Computed values

Formula, System, Functional, Remark, Result
O3 adsorbate on Ru(0001) with a preadsorbed chd density of 1.9 nm⁻², "1.59 nm² cell, chd: 1,3-cyclohexadiene", RPBE//rev-vdW-DF2, "the same calculation in rev-vdW-DF2 missed its lab check on clean surfaces; includes a transfer of charge that depends on the cell, and is probably overstated; an adsorbed state may be short-lived; only a state on top of the layer, and a chemisorbed one may have been missed; it may split as it lands", chemisorption or physisorption energy (negative if bound) -0.64 eV
aniline/TaC(100) (clean surface), "coverage 0.78 × 10¹⁴ cm⁻², molecular state", vdW-DF2, the same calculation in r2SCAN+rVV10 missed its lab check, "E_slab+ads − E_slab − E_ads,free -1.09 eV"
"GaMe3 adsorbed on fluorinated anatase TiO2(001), with 4.7 terminal F per nm²", "coverage 0.78 × 10¹⁴ cm⁻², molecular state", ωB97M-V//r2SCAN+rVV10, not checked against measurements; the real surface's reconstruction is left out, "E_slab+ads − E_slab − E_ads,free -0.82 eV"
CH3 on the Al-terminated (110) surface of Al3Ti precovered with 15.0 F/nm², supercell area of 1.4 nm², rev-vdW-DF2, this method missed its lab check on clean surfaces; the surface itself rearranges; the layer rearranges into a lower form than its reference; may include a further rebuilding of the surface, chemisorption or physisorption energy (negative if bound) -2.70 eV; change in E_ads with respect to the pristine surface (positive = less strongly bound) -0.76 eV
MeOH adsorbed on α-cristobalite SiO2(101) with 4.9 Si-H per nm², "coverage 0.61 × 10¹⁴ cm⁻², molecular state", HSE06-D3//r2SCAN+rVV10, not checked against measurements, "E_slab+ads − E_slab − E_ads,free -0.30 eV"
(CH3)3CNH2 adsorbed on Rh(111) already carrying 9.9 F adatoms per square nanometre, supercell area of 1.01 nm², RPBE//rev-vdW-DF2, the same calculation in rev-vdW-DF2 missed its lab check on clean surfaces, chemisorption or physisorption energy (negative if bound) -0.90 eV; change in E_ads with respect to the pristine surface (positive = less strongly bound) -0.58 eV
"ZrCp(NMe2)3 adsorbed on Ge(100)-(2×1), with one H on each dimer atom", "coverage 0.78 × 10¹⁴ cm⁻², molecular state", r2SCAN+rVV10, "not checked against measurements; at best metastable, as a reacted form is lower in r2SCAN+rVV10", "E_slab+ads − E_slab − E_ads,free -0.71 eV"
Al(C2H5)2(dmap) adsorbed on Al-terminated NiAl(100), dmap: 1-dimethylamino-2-propoxide, RPBE//rev-vdW-DF2, the same calculation in rev-vdW-DF2 missed its lab check, "chemisorption or physisorption energy (negative if bound) -0.42 eV; ΔEf (vs. Al(s), CH4(g), H2O(g), NH3(g), H2(g)) 7.36 eV"
"RhCl(CO)2/RhSi(011) (MnP-type, b < a < c setting, Si-terminated) with 7.6 I/nm² preadsorbed", supercell area of 1.58 nm², optB88-vdW//rev-vdW-DF2, the same calculation in rev-vdW-DF2 missed its lab check on clean surfaces, chemisorption or physisorption energy (negative if bound) -1.44 eV
"C2H6 adsorbed on silicon (100)-(2×1) with one NH2 and one H on every dimer, the NH2 groups lined up on the same side of the row", "coverage 0.85 × 10¹⁴ cm⁻², molecular state", rev-vdW-DF2//r2SCAN+rVV10, not checked against measurements, "E_slab+ads − E_slab − E_ads,free -0.21 eV"
"EtOH adsorbed on hydroxylated monoclinic ZrO2(001), with 7.5 bridging OH per nm²", "coverage 0.93 per nm², intact", rev-vdW-DF2//r2SCAN+rVV10, not checked against measurements, "E_slab+ads − E_slab − E_ads,free -1.00 eV"
NiCp2 adsorbed on Ni/Si-terminated NiSi(111) precovered with 5.2 CH3 per nm², supercell area of 1.54 nm², optB88-vdW//rev-vdW-DF2, the same calculation in rev-vdW-DF2 missed its lab check on clean surfaces, chemisorption or physisorption energy (negative if bound) -0.56 eV; change in E_ads with respect to the pristine surface (positive = less strongly bound) 1.34 eV
"CH2NH adsorbate on Ni2Al3(10-11), Al-terminated", -, RPBE//rev-vdW-DF2, the same calculation in rev-vdW-DF2 missed its lab check, chemisorption or physisorption energy (negative if bound) -2.03 eV; E_f [CH4(g)/NH3(g)/H2(g) reference] 0.43 eV
CO_ad on the RhAl(110) facet terminated by both Al and Rh and already bearing Al(CH3) at a surface density of 4.0 nm⁻², supercell area of 1.01 nm², r2SCAN+rVV10//rev-vdW-DF2, the same calculation in rev-vdW-DF2 missed its lab check on clean surfaces, chemisorption or physisorption energy (negative if bound) -2.05 eV; change in E_ads with respect to the pristine surface (positive = less strongly bound) 0.02 eV
NO adsorbed on bare β-Si3N4(0001), "coverage 0.67 per nm², intact", RPBE-D3//r2SCAN+rVV10, "not checked against measurements; the surface is metastable, as it has a lower form", "E_slab+ads − E_slab − E_ads,free -1.72 eV"
SiH3CH3 adsorbed at 5.7 Cl nm⁻² precoverage on the Ni-terminated δ-Ni2Si(100) surface (axes b<a<c), supercell area of 1.05 nm², optB88-vdW//rev-vdW-DF2, the same calculation in rev-vdW-DF2 missed its lab check on clean surfaces, chemisorption or physisorption energy (negative if bound) -1.41 eV
Al(C2H5)3 on the Al-terminated (110) surface of Al3Ta precovered with 5.7 Br/nm², supercell area of 1.4 nm², RPBE//rev-vdW-DF2, the same calculation in rev-vdW-DF2 missed its lab check on clean surfaces; an adsorbed state may be short-lived, chemisorption or physisorption energy (negative if bound) 0.30 eV
"SiF4 adsorbed on GaN(0001), with OH on three in four of the top Ga atoms and H2O on the rest", "coverage 0.95 per nm², intact", RPBE-D3//r2SCAN+rVV10, "not checked against measurements; the slab has an unscreened polarization field; the surface is metastable, as it has a lower form; a bond of the surface opens", "E_slab+ads − E_slab − E_ads,free -0.51 eV"
Ru(CO)4 adsorbed on the CO-precovered Al-terminated RuAl(100) surface (7.4 CO/nm²), supercell area of 1.07 nm², r2SCAN+rVV10//rev-vdW-DF2, the same calculation in rev-vdW-DF2 missed its lab check on clean surfaces; an adsorbed state may be short-lived, chemisorption or physisorption energy (negative if bound) -2.73 eV
CH3CH2CH3 adsorbed on Al-terminated D023-ZrAl3(110), -, RPBE//rev-vdW-DF2, the same calculation in rev-vdW-DF2 missed its lab check, "chemisorption or physisorption energy (negative if bound) 0.12 eV; formation energy (reference species: CH4(g), H2(g)) 1.72 eV"
Al(CH3)2I on Al/Cu-terminated η2-CuAl(001) (axis setting b < c < a), -, RPBE//rev-vdW-DF2, the same calculation in rev-vdW-DF2 missed its lab check, "chemisorption or physisorption energy (negative if bound) -0.77 eV; ΔE_form (ref. Al(s), CH4(g), HI(g), H2(g)) -0.42 eV"
CH3CH(CH3)OH adsorbed on the Ir(111) surface with 3.1 preadsorbed acetylacetonate ligands per nm², "1.61 nm² cell, acac: acetylacetonate", r2SCAN+rVV10//rev-vdW-DF2, the same calculation in rev-vdW-DF2 missed its lab check on clean surfaces; the layer has a lower arrangement that the search missed; the search may have missed a lower arrangement of the layer, chemisorption or physisorption energy (negative if bound) -0.80 eV
"SiBr3Cl/HfSi(210) (Si termination, lattice parameters b < c < a)", -, RPBE//rev-vdW-DF2, the same calculation in rev-vdW-DF2 missed its lab check, chemisorption or physisorption energy (negative if bound) 0.12 eV; ΔEf [HCl(g)/SiH4(g)/HBr(g)/H2(g) reference] -2.53 eV
SiCl4 on N(CH3)2-precovered (4.0 nm⁻²) Si-terminated tetragonal WSi2(112), supercell area of 1.24 nm², optB88-vdW//rev-vdW-DF2, the same calculation in rev-vdW-DF2 missed its lab check on clean surfaces, chemisorption or physisorption energy (negative if bound) -0.52 eV; change in E_ads with respect to the pristine surface (positive = less strongly bound) 0.00 eV